crystal	space group	system	functional	frequency of the lowest Γ-point optical mode (negative values denote imaginary frequencies) [cm^-1]
Cd<sub>5</sub>SeTe<sub>4</sub>	R3m	biaxially strained by -3% in the (0001) plane	Stillinger-Weber (force field)	30.80